First-principles data

Task: estimate the r2SCAN+rVV10 shifted to the HSE06 gap result for PaBr₄ in I4₁/amd.
Answer: photon energy hν at the 1 per micron onset of direct absorption 3.56 eV, computed absorption onset relative to the band gap 0.54 eV, photon energy hν at the 10 per micron onset of direct absorption 4.94 eV, 589 nm absorption coefficient due to k-conserving transitions 0.00 per μm and ideal solar cell efficiency for a 0.5 μm thick absorber with direct absorption only 1.4 %

Q: What does r2SCAN shifted to the HSE06 gap give for RbSrH₂F in P4/mmm?
A: The photon energy hν at the 1 per micron onset of direct absorption is 3.76 eV, the computed absorption onset relative to the band gap is 0.03 eV, the photon energy hν at the 10 per micron onset of direct absorption is 5.19 eV, the 589 nm absorption coefficient due to k-conserving transitions is 0.00 per μm and the ideal solar cell efficiency for a 0.5 μm thick absorber with direct absorption only is 0.4 %.

Q: What does r2SCAN+rVV10 shifted to the HSE06 gap give for Rb₂KTlCl₄ in P2/m?
A: The photon energy hν at the 1 per micron onset of direct absorption is 5.15 eV, the computed absorption onset relative to the band gap is 0.12 eV, the photon energy hν at the 10 per micron onset of direct absorption is 5.62 eV, the 589 nm absorption coefficient due to k-conserving transitions is 0.00 per μm and the ideal solar cell efficiency for a 0.5 μm thick absorber with direct absorption only is 0.0 %.

Task: estimate the r2SCAN+rVV10 shifted to the HSE06 gap result for K₄Au₂IBr in P2/m.
Answer: photon energy hν at the 1 per micron onset of direct absorption 3.28 eV, computed absorption onset relative to the band gap 0.11 eV, photon energy hν at the 10 per micron onset of direct absorption 3.48 eV, 589 nm absorption coefficient due to k-conserving transitions 0.00 per μm and ideal solar cell efficiency for a 0.5 μm thick absorber with direct absorption only 2.5 %

Q: What does r2SCAN+U shifted to the HSE06 gap give for CeTiF₆ in Immm?
A: The photon energy hν at the 1 per micron onset of direct absorption is 3.26 eV, the computed absorption onset relative to the band gap is 0.17 eV, the photon energy hν at the 10 per micron onset of direct absorption is 5.79 eV, the 589 nm absorption coefficient due to k-conserving transitions is 0.00 per μm and the ideal solar cell efficiency for a 0.5 μm thick absorber with direct absorption only is 1.6 %.

Q: What does r2SCAN+rVV10 shifted to the HSE06 gap give for Na₂LiTlCl₄ in Cmcm?
A: The photon energy hν at the 1 per micron onset of direct absorption is 5.60 eV, the computed absorption onset relative to the band gap is 0.35 eV, the photon energy hν at the 10 per micron onset of direct absorption is 5.65 eV, the 589 nm absorption coefficient due to k-conserving transitions is 0.00 per μm and the ideal solar cell efficiency for a 0.5 μm thick absorber with direct absorption only is 0.0 %.

Q: What does r2SCAN+U+rVV10 shifted to the HSE06 gap give for MnAl₂I₂Br₆ in C2/m?
A: The photon energy hν at the 1 per micron onset of direct absorption is 4.65 eV, the computed absorption onset relative to the band gap is 0.23 eV, the photon energy hν at the 10 per micron onset of direct absorption is 5.20 eV, the 589 nm absorption coefficient due to k-conserving transitions is 0.00 per μm and the ideal solar cell efficiency for a 0.5 μm thick absorber with direct absorption only is 0.0 %.

Task: estimate the r2SCAN+rVV10 shifted to the HSE06 gap result for C26H36Cd2N2Se6 in P-1.
Answer: photon energy hν at the 1 per micron onset of direct absorption 3.49 eV, computed absorption onset relative to the band gap 0.09 eV, photon energy hν at the 10 per micron onset of direct absorption 3.78 eV, 589 nm absorption coefficient due to k-conserving transitions 0.00 per μm and ideal solar cell efficiency for a 0.5 μm thick absorber with direct absorption only 1.3 %

Task: estimate the r2SCAN shifted to the HSE06 gap result for K2SrNpF8 in Pmmm.
Answer: photon energy hν at the 1 per micron onset of direct absorption 4.40 eV, computed absorption onset relative to the band gap 0.41 eV, photon energy hν at the 10 per micron onset of direct absorption 7.33 eV, 589 nm absorption coefficient due to k-conserving transitions 0.00 per μm and ideal solar cell efficiency for a 0.5 μm thick absorber with direct absorption only 0.0 %

Q: What does r2SCAN shifted to the HSE06 gap give for BiGa2Al(BO3)4 in C2?
A: The photon energy hν at the 1 per micron onset of direct absorption is 5.57 eV, the computed absorption onset relative to the band gap is 0.16 eV, the photon energy hν at the 10 per micron onset of direct absorption is 5.72 eV, the 589 nm absorption coefficient due to k-conserving transitions is 0.00 per μm and the ideal solar cell efficiency for a 0.5 μm thick absorber with direct absorption only is 0.0 %.

Task: estimate the r2SCAN shifted to the HSE06 gap + SOC result for Na₂CaPbCl₆ in R3.
Answer: photon energy hν at the 1 per micron onset of direct absorption 4.59 eV, computed absorption onset relative to the band gap 0.00 eV, photon energy hν at the 10 per micron onset of direct absorption 4.60 eV, 589 nm absorption coefficient due to k-conserving transitions 0.00 per μm and ideal solar cell efficiency for a 0.5 μm thick absorber with direct absorption only 0.0 %

Q: What does r2SCAN shifted to the HSE06 gap give for Rb₂Ba₂UO₆ in C2/m?
A: The photon energy hν at the 1 per micron onset of direct absorption is 4.74 eV, the computed absorption onset relative to the band gap is 0.61 eV, the photon energy hν at the 10 per micron onset of direct absorption is 5.13 eV, the 589 nm absorption coefficient due to k-conserving transitions is 0.00 per μm and the ideal solar cell efficiency for a 0.5 μm thick absorber with direct absorption only is 0.0 %.

Q: What does r2SCAN shifted to the HSE06 gap give for Rb₃ScO₃ in C2/m?
A: The photon energy hν at the 1 per micron onset of direct absorption is 4.52 eV, the computed absorption onset relative to the band gap is 0.50 eV, the photon energy hν at the 10 per micron onset of direct absorption is 5.57 eV, the 589 nm absorption coefficient due to k-conserving transitions is 0.00 per μm and the ideal solar cell efficiency for a 0.5 μm thick absorber with direct absorption only is 0.0 %.

Q: What does r2SCAN shifted to the HSE06 gap give for Sr₆CaZr(BO₃)₆ in R3̄?
A: The photon energy hν at the 1 per micron onset of direct absorption is 6.16 eV, the computed absorption onset relative to the band gap is 0.07 eV, the photon energy hν at the 10 per micron onset of direct absorption is 6.26 eV, the 589 nm absorption coefficient due to k-conserving transitions is 0.00 per μm and the ideal solar cell efficiency for a 0.5 μm thick absorber with direct absorption only is 0.0 %.

Q: What does r2SCAN shifted to the HSE06 gap give for LiBaAgSiS₄ in I4̄?
A: The photon energy hν at the 1 per micron onset of direct absorption is 4.00 eV, the computed absorption onset relative to the band gap is 1.00 eV, the photon energy hν at the 10 per micron onset of direct absorption is 4.17 eV, the 589 nm absorption coefficient due to k-conserving transitions is 0.00 per μm and the ideal solar cell efficiency for a 0.5 μm thick absorber with direct absorption only is 0.3 %.

Task: estimate the r2SCAN shifted to the HSE06 gap result for K4CdF6 in R-3c.
Answer: photon energy hν at the 1 per micron onset of direct absorption 7.59 eV, computed absorption onset relative to the band gap 0.76 eV, photon energy hν at the 10 per micron onset of direct absorption 8.04 eV, 589 nm absorption coefficient due to k-conserving transitions 0.00 per μm and ideal solar cell efficiency for a 0.5 μm thick absorber with direct absorption only 0.0 %

Task: estimate the r2SCAN shifted to the HSE06 gap result for BaSi₂TeO₈ in C2/m.
Answer: photon energy hν at the 1 per micron onset of direct absorption 4.76 eV, computed absorption onset relative to the band gap 0.28 eV, photon energy hν at the 10 per micron onset of direct absorption 5.41 eV, 589 nm absorption coefficient due to k-conserving transitions 0.00 per μm and ideal solar cell efficiency for a 0.5 μm thick absorber with direct absorption only 0.0 %

Q: What does r2SCAN shifted to the HSE06 gap give for hexagonal Sm₂O₃ in P3̄m1 (remark: 4f levels left out)?
A: The photon energy hν at the 1 per micron onset of direct absorption is 6.10 eV, the computed absorption onset relative to the band gap is 0.68 eV, the photon energy hν at the 10 per micron onset of direct absorption is 6.23 eV, the 589 nm absorption coefficient due to k-conserving transitions is 0.00 per μm and the ideal solar cell efficiency for a 0.5 μm thick absorber with direct absorption only is 0.0 %.

Task: estimate the r2SCAN+rVV10 shifted to the HSE06 gap result for KZn2Br5 in P21/m.
Answer: photon energy hν at the 1 per micron onset of direct absorption 4.64 eV, computed absorption onset relative to the band gap 0.27 eV, photon energy hν at the 10 per micron onset of direct absorption 5.43 eV, 589 nm absorption coefficient due to k-conserving transitions 0.00 per μm and ideal solar cell efficiency for a 0.5 μm thick absorber with direct absorption only 0.0 %

Task: estimate the r2SCAN shifted to the HSE06 gap + SOC result for Bi₃Mg₂Nb₃O₁₄ in R3̄m.
Answer: photon energy hν at the 1 per micron onset of direct absorption 3.17 eV, computed absorption onset relative to the band gap 0.28 eV, photon energy hν at the 10 per micron onset of direct absorption 3.50 eV, 589 nm absorption coefficient due to k-conserving transitions 0.00 per μm and ideal solar cell efficiency for a 0.5 μm thick absorber with direct absorption only 3.1 %

Task: estimate the r2SCAN shifted to the HSE06 gap + SOC result for α-BiB₃O₆ in C2.
Answer: photon energy hν at the 1 per micron onset of direct absorption 5.14 eV, computed absorption onset relative to the band gap 0.28 eV, photon energy hν at the 10 per micron onset of direct absorption 5.26 eV, 589 nm absorption coefficient due to k-conserving transitions 0.00 per μm and ideal solar cell efficiency for a 0.5 μm thick absorber with direct absorption only 0.0 %

Task: estimate the r2SCAN+rVV10 shifted to the HSE06 gap result for C₁₃H₁₃Cl₂NO in P2₁.
Answer: photon energy hν at the 1 per micron onset of direct absorption 4.78 eV, computed absorption onset relative to the band gap 0.06 eV, photon energy hν at the 10 per micron onset of direct absorption 4.84 eV, 589 nm absorption coefficient due to k-conserving transitions 0.00 per μm and ideal solar cell efficiency for a 0.5 μm thick absorber with direct absorption only 0.0 %

Q: What does r2SCAN shifted to the HSE06 gap give for Sr2ErCu2GaO7 in Ima2 (remark: 4f levels left out)?
A: The photon energy hν at the 1 per micron onset of direct absorption is 3.55 eV, the computed absorption onset relative to the band gap is 0.74 eV, the photon energy hν at the 10 per micron onset of direct absorption is 3.58 eV, the 589 nm absorption coefficient due to k-conserving transitions is 0.00 per μm and the ideal solar cell efficiency for a 0.5 μm thick absorber with direct absorption only is 0.8 %.

Task: estimate the r2SCAN shifted to the HSE06 gap result for orthorhombic perovskite LaScO₃.
Answer: photon energy hν at the 1 per micron onset of direct absorption 6.03 eV, computed absorption onset relative to the band gap 0.18 eV, photon energy hν at the 10 per micron onset of direct absorption 6.31 eV, 589 nm absorption coefficient due to k-conserving transitions 0.00 per μm and ideal solar cell efficiency for a 0.5 μm thick absorber with direct absorption only 0.0 %

Q: What does r2SCAN shifted to the HSE06 gap give for BaVAsO₆ in P312?
A: The photon energy hν at the 1 per micron onset of direct absorption is 3.57 eV, the computed absorption onset relative to the band gap is 0.64 eV, the photon energy hν at the 10 per micron onset of direct absorption is 3.78 eV, the 589 nm absorption coefficient due to k-conserving transitions is 0.00 per μm and the ideal solar cell efficiency for a 0.5 μm thick absorber with direct absorption only is 1.2 %.

Task: estimate the r2SCAN shifted to the HSE06 gap result for Ag₃Sc(AsO₄)₂ in C2/m.
Answer: photon energy hν at the 1 per micron onset of direct absorption 3.60 eV, computed absorption onset relative to the band gap 0.96 eV, photon energy hν at the 10 per micron onset of direct absorption 4.68 eV, 589 nm absorption coefficient due to k-conserving transitions 0.00 per μm and ideal solar cell efficiency for a 0.5 μm thick absorber with direct absorption only 1.7 %

Task: estimate the r2SCAN+rVV10 shifted to the HSE06 gap result for BaYS₂F in P4/mmm.
Answer: photon energy hν at the 1 per micron onset of direct absorption 3.23 eV, computed absorption onset relative to the band gap 0.37 eV, photon energy hν at the 10 per micron onset of direct absorption 3.94 eV, 589 nm absorption coefficient due to k-conserving transitions 0.00 per μm and ideal solar cell efficiency for a 0.5 μm thick absorber with direct absorption only 2.2 %

Task: estimate the r2SCAN shifted to the HSE06 gap result for KLaP₄O₁₂ in P2₁.
Answer: photon energy hν at the 1 per micron onset of direct absorption 7.47 eV, computed absorption onset relative to the band gap 0.06 eV, photon energy hν at the 10 per micron onset of direct absorption 8.31 eV, 589 nm absorption coefficient due to k-conserving transitions 0.00 per μm and ideal solar cell efficiency for a 0.5 μm thick absorber with direct absorption only 0.0 %

Task: estimate the r2SCAN shifted to the HSE06 gap result for K₂MgV₂O₇ in P4₂/mnm.
Answer: photon energy hν at the 1 per micron onset of direct absorption 5.33 eV, computed absorption onset relative to the band gap 0.01 eV, photon energy hν at the 10 per micron onset of direct absorption 5.43 eV, 589 nm absorption coefficient due to k-conserving transitions 0.00 per μm and ideal solar cell efficiency for a 0.5 μm thick absorber with direct absorption only 0.0 %

Q: What does r2SCAN+rVV10 shifted to the HSE06 gap give for C7H2NBr3 in P21/m?
A: The photon energy hν at the 1 per micron onset of direct absorption is 4.09 eV, the computed absorption onset relative to the band gap is 0.12 eV, the photon energy hν at the 10 per micron onset of direct absorption is 4.17 eV, the 589 nm absorption coefficient due to k-conserving transitions is 0.00 per μm and the ideal solar cell efficiency for a 0.5 μm thick absorber with direct absorption only is 0.0 %.

Task: estimate the r2SCAN shifted to the HSE06 gap result for Ba3Sb2O6 in P-1.
Answer: photon energy hν at the 1 per micron onset of direct absorption 3.81 eV, computed absorption onset relative to the band gap 0.03 eV, photon energy hν at the 10 per micron onset of direct absorption 4.43 eV, 589 nm absorption coefficient due to k-conserving transitions 0.00 per μm and ideal solar cell efficiency for a 0.5 μm thick absorber with direct absorption only 0.2 %

Task: estimate the r2SCAN shifted to the HSE06 gap result for TlZnBe₃F₉ in P6̄c2.
Answer: photon energy hν at the 1 per micron onset of direct absorption 6.53 eV, computed absorption onset relative to the band gap 0.08 eV, photon energy hν at the 10 per micron onset of direct absorption 6.63 eV, 589 nm absorption coefficient due to k-conserving transitions 0.00 per μm and ideal solar cell efficiency for a 0.5 μm thick absorber with direct absorption only 0.0 %